First-principles data

Within HSE06, GdBi2O4I [P4/mmm] is found to have a calculated least direct gap of 2.61 eV and a calculated band gap with spin-orbit coupling of 1.70 eV.